First-principles data

crystal; symmetry; functional; remark; energy of mixing from MgPbSn4Se6 and MgPbSn4S6 in the P2/m structure [meV/atom]
MgPbSn4Se5S; No. 6; HSE06; doubtful: it includes the strain energy of another functional's geometry; -4.311